Ba₂SrP₂O₈ (R3̄m), neutral Sr_Ba center, periodic cell with 26 atoms by PBEsol -> mean outward shift of the defect site's first shell of neighbours -0.029 Å, largest shift of a host atom 0.076 Å
HfTi₇N₄ (Amm2), neutral V_N center (site 1 of 3), periodic cell with 24 atoms by r2SCAN -> mean outward shift of the defect site's first shell of neighbours 0.031 Å, largest shift of a host atom 0.058 Å
rock-salt SnTe (Fm-3m), neutral Te vacancy, 32-atom cell by PBEsol -> mean outward shift of the defect site's first shell of neighbours -0.169 Å, largest shift of a host atom 0.549 Å
SnSSe (P3m1), neutral S_Sn center (next to 6 Se), periodic cell with 24 atoms by r2SCAN+rVV10 -> mean outward shift of the defect site's first shell of neighbours -0.087 Å, largest shift of a host atom 0.091 Å
W₃MoSSe₇ (P3m1), neutral V_W center (site 2 of 3), periodic cell with 36 atoms by r2SCAN+D3(BJ) -> mean outward shift of the defect site's first shell of neighbours -0.002 Å, largest shift of a host atom 0.035 Å
Ga₃AlO₆ (Cm), neutral Al_Ga center (site 3 of 3), periodic cell with 30 atoms by PBE -> mean outward shift of the defect site's first shell of neighbours -0.071 Å, largest shift of a host atom 0.076 Å
PbCdSeTe (R3m), neutral V_Te center, +3% biaxial strain in the (0001) plane of the ordered structure, 28-atom supercell by PBEsol -> mean outward shift of the defect site's first shell of neighbours -0.133 Å, largest shift of a host atom 0.514 Å
MgHgZn₃S₅ (Cm), neutral Hg_Zn center (site 3 of 3), periodic cell with 30 atoms by PBEsol -> mean outward shift of the defect site's first shell of neighbours 0.176 Å, largest shift of a host atom 0.212 Å
InGaPAs (P3m1), neutral In_Ga center (next to 1 As and 3 P), periodic cell with 32 atoms by PBEsol -> mean outward shift of the defect site's first shell of neighbours 0.120 Å, largest shift of a host atom 0.163 Å
Ge₃Si (P3m1), neutral V_Ge center (site 5 of 6), periodic cell with 32 atoms by PBEsol -> mean outward shift of the defect site's first shell of neighbours -0.329 Å, largest shift of a host atom 0.353 Å
cubic CsHgCl3 (Pm-3m), neutral Hg vacancy, 40-atom cell by PBEsol -> mean outward shift of the defect site's first shell of neighbours 0.238 Å, largest shift of a host atom 0.238 Å
W₂S₃Te (P3m1), neutral V_S center (site 3 of 3), periodic cell with 24 atoms by PBE+D3(BJ) -> mean outward shift of the defect site's first shell of neighbours -0.033 Å, largest shift of a host atom 0.041 Å
rocksalt gallium nitride (Fm3̄m), neutral V_N center, periodic cell with 32 atoms by PBE -> mean outward shift of the defect site's first shell of neighbours 0.028 Å, largest shift of a host atom 0.028 Å
OsAl2 (I4/mmm), neutral Os vacancy, under -1.6% of biaxial strain in the (001) plane, 27-atom cell by PBE -> mean outward shift of the defect site's first shell of neighbours -0.031 Å, largest shift of a host atom 0.079 Å
In₂GaAs₂Sb (P3m1), neutral V_Sb center, periodic cell with 24 atoms by r2SCAN -> mean outward shift of the defect site's first shell of neighbours -0.265 Å, largest shift of a host atom 0.501 Å
Al4Te2SeS (P3m1), neutral Se-on-S antisite, 32-atom cell by PBE+D3(BJ) -> mean outward shift of the defect site's first shell of neighbours 0.063 Å, largest shift of a host atom 0.063 Å